Calculated properties

crystal & system & functional & remark & result \\
\hline
In-Ga-Zn oxide (amorphous, 2:1:3 metal atomic ratio) & O atom (of a hydroxyl; neighbours Zn at 2.00 Å (which has 4 O), Zn at 2.04 Å (4 O), In at 2.46 Å (6 O); H at 0.995 Å; 1.0 Å from the defect) at interstitial H (charge +1; as a hydroxyl; nearest metals Zn at 2.5 Å, Zn at 2.5 Å, Zn at 2.6 Å, In at 2.7 Å and In at 3.2 Å), broadening width 1 eV, energies corrected to reproduce the experimental peak in ZnO & LAK with a full core hole on r2SCAN geometries & such values missed their lab check; a learned potential made the glass; includes a lasting rearrangement of the glass & O K-edge absorption threshold (taken at a cross-section of 0.25 Mb) 533.53 eV; O K-edge XAS centroid (528–548 eV) 539.17 eV; O K-edge XAS peak position (1st of 2 peaks) 535.8 eV; O K-edge absorption peak energy (2nd of 2 peaks) 539.1 eV \\
amorphous InGaO_x (In/Ga = 1/5) & O atom (neighbours Ga at 1.85 Å (which has 4 O), Ga at 1.89 Å (4 O), In at 2.13 Å (5 O); 2.38 Å from the defect) at an O vacancy (charge +2; the missing O was bonded to 1 In and 2 Ga; nearest metals Ga at 1.9 Å, In at 2.2 Å, Ga at 2.3 Å, Ga at 3.2 Å and Ga at 3.3 Å), broadening width 1 eV, energies corrected to reproduce the experimental peak in ZnO & r2SCAN with a full core hole & such values missed their lab check; a learned potential made the glass & O K-edge absorption threshold (taken at a cross-section of 0.25 Mb) 532.52 eV; O K-edge XAS centroid (528–548 eV) 538.60 eV; O K-edge XAS peak position (1st of 3 peaks) 533.9 eV; O K-edge absorption peak energy (2nd of 3 peaks) 535.9 eV; O K-edge XAS peak energy E_peak (3rd of 3) 537.9 eV \\
In-Ga-Zn oxide (amorphous, 1:1:2 metal atomic ratio) & O atom (neighbours Zn at 1.87 Å (which has 3 O), Zn at 2.06 Å (4 O), In at 2.23 Å (5 O), In at 2.30 Å (5 O); 3.11 Å from the defect) at an O vacancy (charge +2; the missing O was bonded to 2 In and 2 Zn; nearest metals Zn at 2.3 Å, In at 2.3 Å, In at 2.4 Å, Zn at 2.9 Å and Zn at 3.2 Å), broadening width 1 eV, energies corrected to reproduce the experimental peak in ZnO & r2SCAN with a full core hole & such values missed their lab check; a learned potential made the glass; includes a lasting rearrangement of the glass & O K-edge absorption threshold (taken at a cross-section of 0.25 Mb) 531.82 eV; O K-edge XAS centroid (528–548 eV) 538.14 eV; O K-edge XAS peak position (1st of 4 peaks) 533.6 eV; O K-edge absorption peak energy (2nd of 4 peaks) 536.3 eV; O K-edge XAS peak energy E_peak (3rd of 4) 539.0 eV; position of the 4th of 4 absorption peaks at the O K edge 543.6 eV \\
In-Ga-Zn oxide (amorphous, 3:1:1 metal atomic ratio) & O atom (neighbours In at 2.08 Å (which has 5 O), In at 2.20 Å (6 O), In at 2.22 Å (5 O), In at 2.34 Å (5 O); 2.47 Å from the defect) at an O vacancy (charge +2; the missing O was bonded to 3 In and 1 Zn; nearest metals In at 2.2 Å, In at 2.4 Å, Zn at 2.7 Å, In at 2.7 Å and Zn at 2.9 Å), broadening width 1 eV, energies corrected to reproduce the experimental peak in ZnO & LAK with a full core hole on r2SCAN geometries & such values missed their lab check; a learned potential made the glass & O K-edge absorption threshold (taken at a cross-section of 0.25 Mb) 531.28 eV; O K-edge XAS centroid (528–548 eV) 538.32 eV; O K-edge XAS peak position (1st of 4 peaks) 532.7 eV; O K-edge absorption peak energy (2nd of 4 peaks) 534.8 eV; O K-edge XAS peak energy E_peak (3rd of 4) 540.6 eV; position of the 4th of 4 absorption peaks at the O K edge 543.6 eV \\
low-density amorphous InGaZnO4 (5.53 g/cm³) & O atom (neighbours Ga at 1.94 Å (which has 5 O), In at 2.08 Å (4 O), In at 2.19 Å (6 O); 3.5 Å from the defect) at an O vacancy (charge 0; the missing O was bonded to 2 In and 2 Ga; nearest metals Ga at 1.7 Å, In at 1.8 Å, In at 2.4 Å, Ga at 2.5 Å and In at 3.3 Å), broadening width 1 eV, energies corrected to reproduce the experimental peak in ZnO & r2SCAN with a full core hole & such values missed their lab check; a learned potential made the glass & O K-edge absorption threshold (taken at a cross-section of 0.25 Mb) 531.47 eV; O K-edge XAS centroid (528–548 eV) 538.39 eV; O K-edge XAS peak position (1st of 3 peaks) 534.0 eV; O K-edge absorption peak energy (2nd of 3 peaks) 539.3 eV; O K-edge XAS peak energy E_peak (3rd of 3) 546.2 eV \\
amorphous Ga-Zn oxide (Ga:Zn = 1:5) & O atom (neighbours Ga at 1.83 Å (which has 4 O), Zn at 1.94 Å (4 O), Zn at 1.98 Å (5 O)), defect-free, quenched sample 5, 1 eV broadening, energy scale calibrated to ZnO's measured peak & r2SCAN with half a core hole & such values missed their lab check; a learned potential made the glass & O K-edge absorption threshold (taken at a cross-section of 0.25 Mb) 532.16 eV; O K-edge XAS centroid (528–548 eV) 538.84 eV; O K-edge XAS peak position (1st of 4 peaks) 536.9 eV; O K-edge absorption peak energy (2nd of 4 peaks) 540.8 eV; O K-edge XAS peak energy E_peak (3rd of 4) 543.7 eV; position of the 4th of 4 absorption peaks at the O K edge 546.2 eV \\
amorphous In-Ga-Zn oxide (In:Ga:Zn = 10:1:1) & O atom (neighbours Zn at 2.12 Å (which has 4 O), In at 2.15 Å (5 O), In at 2.15 Å (6 O), In at 2.18 Å (5 O)), defect-free, quenched sample 7, 1 eV broadening, energy scale calibrated to ZnO's measured peak & r2SCAN with half a core hole & such values missed their lab check; a learned potential made the glass & O K-edge absorption threshold (taken at a cross-section of 0.25 Mb) 531.52 eV; O K-edge XAS centroid (528–548 eV) 538.41 eV; O K-edge XAS peak position (1st of 3 peaks) 533.4 eV; O K-edge absorption peak energy (2nd of 3 peaks) 538.1 eV; O K-edge XAS peak energy E_peak (3rd of 3) 546.0 eV \\
In-Ga-Zn oxide (amorphous, 2:3:1 metal atomic ratio) & O atom (of a hydroxyl; neighbours Ga at 1.85 Å (which has 4 O), In at 2.21 Å (6 O); H at 1.000 Å; 1.0 Å from the defect) at interstitial H (charge +1; as a hydroxyl; nearest metals Ga at 2.4 Å, In at 2.6 Å, In at 2.9 Å, Zn at 3.0 Å and Ga at 3.1 Å), broadening width 1 eV, energies corrected to reproduce the experimental peak in ZnO & r2SCAN with a full core hole & such values missed their lab check; a learned potential made the glass; includes a lasting rearrangement of the glass & O K-edge absorption threshold (taken at a cross-section of 0.25 Mb) 533.31 eV; O K-edge XAS centroid (528–548 eV) 539.64 eV; O K-edge XAS peak position (1st of 3 peaks) 535.7 eV; O K-edge absorption peak energy (2nd of 3 peaks) 538.3 eV; O K-edge XAS peak energy E_peak (3rd of 3) 543.6 eV \\
amorphous Ga-Zn oxide (Ga:Zn = 1:2) & mean spectrum of 8 random O atoms, defect-free, quenched sample 6, 1 eV broadening, energy scale calibrated to ZnO's measured peak & r2SCAN with a full core hole & such values missed their lab check; a learned potential made the glass & O K-edge absorption threshold (taken at a cross-section of 0.25 Mb) 532.36 eV; O K-edge XAS centroid (528–548 eV) 538.60 eV; O K-edge XAS peak position (only peak) 535.1 eV \\
amorphous InZnO_x (In/Zn = 1/2) & O atom (neighbours Zn at 2.01 Å (which has 4 O), Zn at 2.04 Å (5 O), Zn at 2.09 Å (4 O), In at 2.21 Å (5 O)), pristine, quenched model 4, 1 eV broadening, energies calibrated against the measured ZnO peak & r2SCAN with half a core hole & such values missed their lab check; a learned potential made the glass & O K-edge absorption threshold (taken at a cross-section of 0.25 Mb) 531.45 eV; O K-edge XAS centroid (528–548 eV) 538.32 eV; O K-edge XAS peak position (1st of 2 peaks) 534.1 eV; O K-edge absorption peak energy (2nd of 2 peaks) 537.7 eV \\
amorphous GaZnO_x (Ga/Zn = 1/1) & mean spectrum of 8 random O atoms, pristine, quenched model 4, 1 eV broadening, energies calibrated against the measured ZnO peak & LAK with a full core hole on r2SCAN geometries & such values missed their lab check; a learned potential made the glass & O K-edge absorption threshold (taken at a cross-section of 0.25 Mb) 532.34 eV; O K-edge XAS centroid (528–548 eV) 538.75 eV; O K-edge XAS peak position (only peak) 534.9 eV \\
In-Ga-Zn oxide (amorphous, 2:1:1 metal atomic ratio) & O atom (neighbours Zn at 2.06 Å (which has 4 O), In at 2.16 Å (5 O), In at 2.20 Å (6 O), In at 2.22 Å (6 O)), pristine, quenched model 7, 1 eV broadening, energies calibrated against the measured ZnO peak & r2SCAN with a full core hole & such values missed their lab check; a learned potential made the glass & O K-edge absorption threshold (taken at a cross-section of 0.25 Mb) 531.34 eV; O K-edge XAS centroid (528–548 eV) 538.15 eV; O K-edge XAS peak position (1st of 3 peaks) 533.7 eV; O K-edge absorption peak energy (2nd of 3 peaks) 535.6 eV; O K-edge XAS peak energy E_peak (3rd of 3) 539.0 eV \\